crystal & system & method & remark & result \\
\hline
amorphous-phase GeS$_{2}$ & one HCl molecule, at one supercell's bottleneck, with a closest H–S contact of 2.69 Å and its centre 2.34 Å from the nearest atom of the empty host & PBE0-D3(BJ) on r2SCAN+rVV10 geometries & not checked against measurements; a learned potential made the glass; for the intact gas, which may also react with the glass; the top is approximate, as no saddle converged & activation energy of permeability (peak of the lowest-barrier path across the glass, gas-phase reference) 0.26 eV; overall diffusion barrier along the optimal minimum-energy path (MEP) through the glass, referenced to the lowest-energy site 0.73 eV \\
BSG (Si$_{30}$B$_{8}$O$_{72}$, B:Si = 4:15) & one H2O molecule, at one cell's bottleneck, in a ring of 8 Si, 2 B and 10 O atoms, centred 2.21 Å from the nearest atom of the undisturbed glass, closest contact H to O 1.86 Å & r2SCAN+rVV10 & not checked against measurements; the glass is a bond-switching model; a lower path may be missing & activation energy of permeability (peak of the lowest-barrier path across the glass, gas-phase reference) 0.42 eV; overall diffusion barrier along the optimal minimum-energy path (MEP) through the glass, referenced to the lowest-energy site 1.04 eV; ZPVE contribution to the permeation energy barrier 0.10 eV \\
amorphous-phase GeSe$_{2}$ & one HCl molecule & rev-vdW-DF2 on r2SCAN+rVV10 geometries & not checked against measurements; a learned potential made the glass; in some cells the gas only turns or shifts at the saddle, or the barrier is only a lower bound for its path, or a lower path may be missing, or the top is approximate, as no saddle converged, or one of the path's saddles is unconfirmed, so the barrier may be too low & 5-cell median of the bottleneck energy on the easiest permeation path through the glass, relative to the permeant in vacuum 0.50 eV \\